Task: estimate the r²SCAN result for a near-interface O vacancy in SiO2/4H-SiC(1-100) (d = 5.5 Å from interface 1 into a-SiO2, local coordination 2 × Si) (remark: one site in one model; a metastable level in HSE06; the same calculation in HSE06 missed its lab check).
Answer: E(+2/+1) − EV in terms of the 4H-SiC valence band edge 0.32 eV